First-principles data

Crystal; Space group; Case; observed; Theory; Remark; Result
GaAuAg2F6(010) surface; C2/m, no. 12; 8.5 Å thick film; -; r2SCAN meta-GGA; -; IP 6.8 eV
CaSrSb(100) surface; I4/mmm, no. 139; 12.1 Å thick film; -; HSE12s; doubtful: a missing or small moment may come from starting with too little spin, or none; calculated VBM–CBM gap 0.0 eV
zirconium diselenide; Pca21, no. 29; -; ZrSe2 (P-3m1): density 5.47 g/cm³; r2SCAN meta-GGA; -; "a-axis lattice constant 6.732 Å; b-axis lattice constant 6.424 Å; c lattice constant 6.483 Å; calculated density 5.903 g/cm^3; average distance from each atom to its closest neighbor 2.656 Å; average nearest-neighbor distance around Zr (CN = 7) 2.765 Å"
ZrPo(10-10) surface; P63/mmc, no. 194; 16.3 Å thick film; -; BLYP; -; calculated VBM–CBM gap 0.0 eV